Computed values

formula, symmetry, case, theory, remark, result
Si4BiAs5, "P-3m1, #164", -, r2SCAN+rVV10, -, formation energy -0.04 eV per atom
Rb2NaGaAs2, Pccm, -, DD-r2SCANH with spin-orbit coupling, -, theoretical band gap 1.77 eV
MnSe2O5, C2/c, -, r2SCAN+U+rVV10, -, largest atomic moment 4.25 μB; magnetisation 0.00 T; lead of parallel spins over the best other order -3 meV per magnetic atom
Mg(BrO3)2, "Fdd2, #43", -, r2SCAN meta-GGA, -, magnetic moment 0.00 μB per atom
U3B2N2, "R-3m, #166", anion: N, r2SCAN meta-GGA, -, energy of hydrolysis to NH3 -2.71 eV per H₂O
CoPd, Pm-3m, -, r2SCAN meta-GGA, -, volume 13.7 Å³ per atom
NaTiSi2O6 pyroxene, "C2/c, #15", -, r2SCAN+U, the magnetic order is undecided, magnetic moment 0.00 μB per atom
ZnBe2N2, P63mc, -, GGA-PBEsol, -, volume 8.1 Å³ per atom